First-principles data

- In3Se4 (C2/m), (110) surface, 3.8 Å film: HSE06 (remark: doubtful: it includes the strain energy of another functional's geometry) surface energy γ 0.2 J m⁻²
- (010) AgInTe<sub>3</sub>Zn surface (Cm), slab thickness = 6.7 Å: r2SCAN CBM depth below vacuum 4.0 eV
- KIrS2 (R3m), (11-20) surface, 9.2 Å film: HSE06 E<sub>vac</sub> − E<sub>VBM</sub> 3.9 eV
- (110) S<sub>2</sub>SeZn<sub>3</sub> surface (Cmc2<sub>1</sub>), slab thickness = 7.6 Å: PBEsol+D3(BJ) E<sub>vac</sub> − E<sub>VBM</sub> 6.1 eV
- (100) Co<sub>4</sub>Ga<sub>3</sub>Ta surface (I4/mmm), slab thickness = 4.1 Å: HSE06 calculated VBM–CBM gap 0.0 eV
- Ca<sub>6</sub>O<sub>8</sub>Ti (Fm-3m), neutral oxygen vacancy (VO) (5-fold site), pure-element reservoirs, 30-atom supercell: HSE06 (remark: doubtful: it includes the strain energy of another functional's geometry) formation energy 6.7 eV
- UAsTe (P4/nmm), Bi substituting for Te, 1 in 8: LDA+SOC average DOS within approximately ±0.4 eV of the Fermi level 1.913 states/eV per atom, net spin magnetization integrated over the cell 12.16 Bohr magnetons, maximum atom-resolved spin moment 1.520 Bohr magnetons, maximum absolute local orbital moment 2.654 Bohr magnetons
- Pd2NiAu (P4/mmm), (110) surface, 7.9 Å film: HSE06 maximum atom-resolved spin moment 1.524 Bohr magnetons